Q: What does r²SCAN+rVV10 give for the reaction Zr* + 4 F* + 2 Sn(acac)2(g) → Zr vacancy + ZrF2(acac)2(g) + 2 SnF(acac)(g) at a top Zr atom (originally bonded to 6 F) on β-ZrF4(-111) surface (1.80 nm² cell) (remark: this method missed its lab check on which materials etch)?
A: The overall reaction energy per atom removed is 1.86 eV.

Task: estimate the RPBE//r²SCAN+rVV10 result for the reaction Al* + 3 F* + pyridine(g) → Al vacancy + AlF3(py)(g) (py = pyridine) at a top Al atom (originally bonded to 3 O and 3 F) on F-terminated α-Al2O3(0001) (15.3 F/nm²) (1.37 nm² cell) (remark: not checked against measurements).
Answer: overall reaction energy per atom removed 0.91 eV

Q: What does RPBE//r²SCAN+rVV10 give for the reaction Hf* + 4 Cl* + 2 HBr(g) → Hf vacancy + HfCl2Br2(g) + 2 HCl(g) at a top Hf atom (originally bonded to 4 O and 3 Cl) on chlorinated monoclinic HfO2(-111) surface at a Cl coverage of 9.2 nm⁻² (1.31 nm² cell) (remark: r2SCAN+rVV10 missed its lab check on which materials etch; includes the strain of a crowded layer; may include a rearrangement of the surface)?
A: The overall reaction energy per atom removed is -2.42 eV.

Task: estimate the ωB97M-V//r²SCAN+rVV10 result for the etch reaction CaF2(s) + NH3(g) → CaF2(NH3)(g) of bulk solid CaF2 (Fm-3m) (remark: only r2SCAN+rVV10 has a lab check's verdict).
Answer: overall reaction energy per atom removed 3.63 eV